Computed values

r2SCAN+U gives Ni₃CaO₇ (space group R-3, #148) a B0 of 111 GPa.

r²SCAN predicts that In2SnSb2Te2 (space group R-3m) (no spin) has a B0 of 36 GPa.

GGA-PBEsol gives SnAuPa (space group P6₃/mmc, #194) a B0 of 118 GPa.

GGA-PBEsol predicts that Ba3Al2ThO8 (space group P21) has a B0 of 83 GPa.

r2SCAN+D3 gives Be₂LiNOF₆ (space group P3₁21, #152) a B0 of 18 GPa.

r²SCAN predicts that CdPd (space group P6₃/mmc, #194) has a B0 of 112 GPa.

GGA-PBEsol gives Be₆Ru₂La (space group Cmmm, #65) a B0 of 121 GPa.

r²SCAN gives Ga₅Y₃Si (space group P-62m, #189) a B0 of 86 GPa.